Simulation summary

Compound & System & Theory & Remark & Reaction barrier measured from the adsorbed reactant [eV] \\
\hline
elementary step CH$_3$OH* → CH$_2$OH* + H* on CO-covered Ir(111) with 3.9 preadsorbed CO per nm² & cell cross-section 1.03 nm^2 & RPBE//rev-vdW-DF2 & the reactant is unbound in this method, so this means little & 1.04 \\
surface reaction CH$_3$CHCC_ads → CH$_3$CCC_ads + H_ads on CoSi$_2$(110), Co/Si termination & - & optB88-vdW//rev-vdW-DF2 & the same calculation in rev-vdW-DF2 missed its lab check & 0.81 \\